Crystal  Case  Method  Remark  Result
H-terminated Si(100)-(2×1) (one H per dimer atom) after addition of 0.8 HCl per nm²  recoil ejection of Cl from the surface, PKA: outermost Cl with 1 Cl–Si bond to the surface, direction: outward normal, cell: 1.18 nm², temperature: 0 K  r²SCAN molecular dynamics  not checked against measurements  estimated outward kinetic energy of the ejected Cl atom after a recoil of 5.014 eV 0.13 eV; estimated outward kinetic energy of the ejected Cl atom after a recoil of 6.09 eV 1.44 eV
Cl/W(110) at a coverage of 4.7 atoms/nm²  recoil ejection of Cl from the surface, momentum imparted along the outward normal to the topmost atom, Cl, held to the surface by 3 Cl-W bonds, 0.85 nm² surface cell at 0 K  r²SCAN molecular dynamics  not checked against measurements  estimated outward kinetic energy of the ejected Cl atom after a recoil of 4.457 eV 0.13 eV; estimated outward kinetic energy of the ejected Cl atom after a recoil of 6.263 eV 1.96 eV